Computed values

compound & space group & functional & result \\
\hline
C$_{10}$H$_{12}$F$_{2}$O$_{2}$S & P2$_{1}$, no. 4 & r²SCAN+rVV10 & elastic modulus c$_{46}$ 1.0 GPa \\
C$_{32}$H$_{28}$MnO$_{10}$ & P$\bar{1}$, no. 2 & r²SCAN+rVV10 & elastic modulus c$_{45}$ -15.7 GPa; elastic modulus c$_{46}$ 8.4 GPa; elastic modulus c$_{56}$ -6.2 GPa \\
Y$_{2}$MnCoSi$_{2}$C & Cm, no. 8 & r2SCAN meta-GGA & elastic modulus c$_{11}$ 228 GPa; elastic modulus c$_{12}$ 54.6 GPa; elastic modulus c$_{13}$ 41.7 GPa; elastic modulus c$_{22}$ 232 GPa; elastic modulus c$_{23}$ 91.5 GPa; elastic modulus c$_{33}$ 195 GPa \\
C$_{14}$H$_{11}$N$_{2}$O$_{11}$Tb & P$\bar{1}$, no. 2 & r²SCAN+rVV10 & elastic modulus c$_{44}$ 7.9 GPa; elastic modulus c$_{55}$ 12.5 GPa; elastic modulus c$_{66}$ 18.5 GPa; elastic modulus c$_{14}$ -4.4 GPa; elastic modulus c$_{15}$ 0.7 GPa; elastic modulus c$_{16}$ -9.2 GPa \\
SrPtAgAl$_{5}$ & Imm2, no. 44 & r2SCAN meta-GGA & elastic modulus c$_{44}$ 47.8 GPa; elastic modulus c$_{55}$ 50.1 GPa; elastic modulus c$_{66}$ 57.7 GPa \\
Sr$_{3}$Ni$_{2}$Zn$_{2}$P$_{4}$ & P$\bar{3}$m1, no. 164 & r2SCAN meta-GGA & elastic modulus c$_{11}$ 156 GPa; elastic modulus c$_{12}$ 51.4 GPa; elastic modulus c$_{13}$ 40.0 GPa; elastic modulus c$_{33}$ 130 GPa; elastic modulus c$_{44}$ 40.3 GPa; elastic modulus c$_{14}$ -4.8 GPa \\
In$_{3}$SbTe$_{6}$ & P2$_{1}$/m, no. 11 & r²SCAN+rVV10 & elastic modulus c$_{11}$ 46.2 GPa; elastic modulus c$_{12}$ 13.2 GPa; elastic modulus c$_{13}$ 11.1 GPa; elastic modulus c$_{22}$ 82.5 GPa; elastic modulus c$_{23}$ 18.3 GPa; elastic modulus c$_{33}$ 30.3 GPa \\
Ca$_{4}$Ni$_{2}$RuC$_{5}$ & C2/m, no. 12 & r2SCAN meta-GGA & elastic modulus c$_{46}$ 1.4 GPa \\
HfFe$_{2}$Si$_{2}$ & Pbcm, no. 57 & r2SCAN meta-GGA & elastic modulus c$_{11}$ 380 GPa; elastic modulus c$_{12}$ 103 GPa; elastic modulus c$_{13}$ 64.2 GPa; elastic modulus c$_{22}$ 317 GPa; elastic modulus c$_{23}$ 73.7 GPa; elastic modulus c$_{33}$ 363 GPa \\
CaY$_{2}$Zn$_{2}$ & Cmcm, no. 63 & r2SCAN meta-GGA & elastic modulus c$_{44}$ 25.6 GPa; elastic modulus c$_{55}$ 36.7 GPa; elastic modulus c$_{66}$ 39.2 GPa \\
Zr$_{4}$Pd$_{2}$In$_{5}$ & P2/m, no. 10 & r2SCAN meta-GGA & elastic modulus c$_{46}$ 3.1 GPa \\
YNiAl$_{11}$ & C2/m, no. 12 & r2SCAN meta-GGA & elastic modulus c$_{11}$ 155 GPa; elastic modulus c$_{12}$ 63.9 GPa; elastic modulus c$_{13}$ 70.7 GPa; elastic modulus c$_{22}$ 165 GPa; elastic modulus c$_{23}$ 80.1 GPa; elastic modulus c$_{33}$ 109 GPa \\
Nb4FeCo & I422 & r2SCAN meta-GGA & elastic modulus c$_{11}$ 257 GPa; elastic modulus c$_{12}$ 115 GPa; elastic modulus c$_{13}$ 154 GPa; elastic modulus c$_{33}$ 288 GPa; elastic modulus c$_{44}$ 46.1 GPa; elastic modulus c$_{66}$ 51.2 GPa \\
HfTeO5 & C2/c & r2SCAN meta-GGA & elastic modulus c$_{44}$ 100 GPa; elastic modulus c$_{55}$ 185 GPa; elastic modulus c$_{66}$ 65.6 GPa; elastic modulus c$_{15}$ 167 GPa; elastic modulus c$_{25}$ -55.0 GPa; elastic modulus c$_{35}$ -30.7 GPa \\
Mg$_{2}$Cu$_{5}$Zn & P4/mmm, no. 123 & r2SCAN meta-GGA & elastic modulus c$_{11}$ 187 GPa; elastic modulus c$_{12}$ 31.6 GPa; elastic modulus c$_{13}$ 102 GPa; elastic modulus c$_{33}$ 115 GPa; elastic modulus c$_{44}$ 80.7 GPa; elastic modulus c$_{66}$ 10.0 GPa \\
La$_{2}$Ru$_{2}$Ge & C2/c, no. 15 & r2SCAN meta-GGA & elastic modulus c$_{11}$ 151 GPa; elastic modulus c$_{12}$ 86.8 GPa; elastic modulus c$_{13}$ 88.4 GPa; elastic modulus c$_{22}$ 95.0 GPa; elastic modulus c$_{23}$ 77.9 GPa; elastic modulus c$_{33}$ 138 GPa \\